Simulation summary

crystal & space group & case & method & remark & result \\
\hline
a-In-Zn-O (cation ratio In:Zn = 1:3) & - & In atom (with a share of the trapped electrons; neighbours O at 2.13, 2.16 and 2.18 Å; nearest metal Zn at 2.53 Å; 2.2 Å from the defect) at an O vacancy holding one H (charge -1; as H on metal; the missing O was bonded to 2 In and 2 Zn; nearest metals Zn at 2.1 Å, In at 2.2 Å, In at 2.3 Å, Zn at 2.8 Å and Zn at 3.0 Å) & r²SCAN ΔSCF & not checked against measurements; a learned potential made the glass; it may ionize in a larger cell; metals trap two of the electrons, and in HSE06 such forms are almost never as stable as charge +1; without the cell's charged background, about 0.2 eV higher per unit of positive charge & In 3d XPS binding energy shift vs. the mean over In atoms in the defect-free film -0.41 eV \\
a-Al2O3/a-InGaZnO4 stack & - & In atom (bonded to 6 O at 2.08 to 2.41 Å; 2.8 Å from the defect's centre; 0.7 Å into the amorphous InGaZnO4 from the interface) at an O vacancy with added N (charge +5; 1.9 Å into the amorphous InGaZnO4 from the interface) in a stack & HSE06 ΔSCF & atoms' shifts narrowly missed their lab check; one small model of the interface; includes a wider rearrangement of the stack; an unsure alignment; atoms move off their sites; the passivant doesn't stay bonded at the defect & In 3d XPS peak shift toward higher binding energy from the average position inside the amorphous InGaZnO4 before the defect is introduced 1.16 eV \\
a-In-Ga-O (cation ratio In:Ga = 2:1) & - & In atom (with a share of the trapped electrons; neighbours O at 2.10, 2.13, 2.17 and 2.24 Å; nearest metal In at 2.99 Å; 2.02 Å from the defect) at an O vacancy (charge 0; the missing O was bonded to 3 In; nearest metals In at 1.7 Å, In at 2.0 Å, In at 2.2 Å, In at 3.2 Å and In at 3.3 Å) & LAK ΔSCF on r²SCAN geometries & not checked against measurements; a learned potential made the glass & In 3d XPS binding energy shift vs. the mean over In atoms in the defect-free film 0.00 eV \\
a-InGaZnO (In:Ga:Zn = 10:1:1) & - & In atom (neighbours O at 2.11, 2.16, 2.18 and 2.22 Å; H at 1.76 Å; nearest metal In at 3.09 Å; 1.76 Å from the defect) at an O vacancy with one H 2.3 Å away (charge -1; as H on metal; the missing O was bonded to 3 In; the metals nearest to the vacant site are In at 1.5 Å, In at 1.9 Å, In at 2.3 Å, In at 3.1 Å and In at 3.5 Å) & r²SCAN ΔSCF & not checked against measurements; a learned potential made the glass; it may ionize in a larger cell; metals trap two of the electrons, and in HSE06 such forms are almost never as stable as charge +1; without the cell's charged background, about 0.2 eV higher per unit of positive charge & In 3d XPS binding energy shift vs. the mean over In atoms in the defect-free film -0.17 eV \\
a-In-Zn-O (cation ratio In:Zn = 2:1) & - & In atom (neighbours O at 2.15, 2.16, 2.26, 2.26, 2.29 and 2.35 Å; nearest metal In at 3.12 Å), pristine structure from quench run 5 & HSE06 ΔSCF on r²SCAN geometries & not checked against measurements; a learned potential made the glass & In 3d XPS binding energy shift vs. the mean over In atoms in the defect-free film 0.16 eV \\
monoclinic hafnium(IV) oxide & P21/c, #14 & (Mg_{Hf}–In_{Hf}) defect complex, charge -1, atom: In with 6 O at 2.09 to 2.32 Å, part of the defect & r²SCAN ΔSCF & such values missed their lab check, which had only other elements & In 3d XPS chemical shift vs. In on the Hf site (q = -1) 0.27 eV; initial-state term of ΔEB(In 3d) (reference: In on the Hf site, defect charge -1) 0.30 eV; core-hole screening contribution to the In 3d binding-energy shift with respect to substitutional In_Hf with charge -1 -0.03 eV \\
a-InGaZnO (In:Ga:Zn = 1:1:4) & - & In atom (with a share of the trapped electrons; neighbours O at 2.07, 2.11 and 2.19 Å; nearest metal In at 2.75 Å; 4.09 Å from the defect) at interstitial H (charge -1; as a hydroxyl; nearest metals Zn at 2.5 Å, In at 2.6 Å, Zn at 2.9 Å, In at 2.9 Å and Zn at 3.4 Å) & HSE06 ΔSCF on r²SCAN geometries & not checked against measurements; a learned potential made the glass; metals trap two of the electrons, and in HSE06 such forms are almost never as stable as charge +1; includes a lasting rearrangement of the glass; without the cell's charged background, about 0.2 eV higher per unit of positive charge & In 3d XPS binding energy shift vs. the mean over In atoms in the defect-free film -0.08 eV \\
a-InGaZnO (In:Ga:Zn = 2:1:3) & - & In atom (with a share of the trapped electrons; neighbours O at 2.13, 2.29, 2.34, 2.56 and 2.57 Å; nearest metal Zn at 2.61 Å; 2.85 Å from the defect) at interstitial H (charge -1; as a hydroxyl; nearest metals Zn at 2.5 Å, Zn at 2.6 Å, Zn at 2.6 Å, Ga at 2.7 Å and In at 2.7 Å) & r²SCAN ΔSCF & not checked against measurements; a learned potential made the glass; it may ionize in a larger cell; metals trap two of the electrons, and in HSE06 such forms are almost never as stable as charge +1; without the cell's charged background, about 0.2 eV higher per unit of positive charge & In 3d XPS binding energy shift vs. the mean over In atoms in the defect-free film -0.56 eV \\
amorphous In-Ga-Zn oxide (In:Ga:Zn = 3:2:1) & - & In atom (neighbours O at 2.13, 2.14, 2.19 and 2.23 Å; H at 1.83 Å; nearest metal Ga at 2.96 Å; 1.83 Å from the defect) at an O vacancy holding one H (charge -1; as H on metal; the missing O was bonded to 2 In and 1 Ga; nearest metals Ga at 1.7 Å, In at 1.8 Å, In at 2.2 Å, Ga at 3.1 Å and Ga at 3.4 Å) & r²SCAN ΔSCF & not checked against measurements; a learned potential made the glass; it may ionize in a larger cell; metals trap two of the electrons, and in HSE06 such forms are almost never as stable as charge +1; without the cell's charged background, about 0.2 eV higher per unit of positive charge & In 3d XPS binding energy shift vs. the mean over In atoms in the defect-free film 0.07 eV \\
a-InGaZnO (In:Ga:Zn = 2:1:2) & - & In atom (with a share of the trapped electrons; neighbours O at 2.10, 2.15, 2.32 and 2.49 Å; nearest metal Zn at 2.54 Å; 1.97 Å from the defect) at an O vacancy with one H 2.2 Å away (charge -1; as H on metal; the missing O was bonded to 2 In and 1 Zn; the metals nearest to the vacant site are Zn at 1.7 Å, In at 2.0 Å, In at 2.4 Å, Zn at 2.9 Å and Ga at 3.5 Å) & HSE06 ΔSCF on r²SCAN geometries & not checked against measurements; a learned potential made the glass; metals trap two of the electrons, and in HSE06 such forms are almost never as stable as charge +1; without the cell's charged background, about 0.2 eV higher per unit of positive charge & In 3d XPS binding energy shift vs. the mean over In atoms in the defect-free film -0.55 eV \\
a-In-Ga-O (cation ratio In:Ga = 1:5) & - & In atom (with a share of the trapped electrons; neighbours O at 2.14, 2.31, 2.38, 2.38 and 2.39 Å; nearest metal Ga at 2.66 Å; 1.99 Å from the defect) at an O vacancy (charge 0; the missing O was bonded to 1 In and 2 Ga; nearest metals Ga at 1.4 Å, In at 2.0 Å, Ga at 2.7 Å, Ga at 2.9 Å and Ga at 3.3 Å) & LAK ΔSCF on r²SCAN geometries & not checked against measurements; a learned potential made the glass & In 3d XPS binding energy shift vs. the mean over In atoms in the defect-free film -0.31 eV \\
a-In-Zn-O (cation ratio In:Zn = 1:5) & - & metal with a share of the trapped electrons at an O vacancy (charge 0) & r²SCAN ΔSCF & not checked against measurements; a learned potential made the glass; some sites may ionize in a larger cell; some sites include a lasting rearrangement of the glass & In 3d ⟨ΔEb⟩ over 11 In sites (zero at the mean In binding energy of the film without defects) -0.28 eV; lowest In 3d chemical shift from the mean indium binding energy in the defect-free film (11 sites where the atom is indium) -0.97 eV; shift in In 3d core-electron binding energy (ΔCEBE) from the In average of the film without defects, maximum of 11 indium sites 0.06 eV; dispersion (1 s.d.) of indium 3d core-level shifts among the 11 such sites occupied by indium 0.29 eV; average In 3d binding energy shift of the 5 In atoms coordinated by 3 O, with respect to the In average in the defect-free film -0.15 eV; average In 3d binding energy shift of the 5 In atoms coordinated by 4 O, with respect to the In average in the defect-free film -0.40 eV \\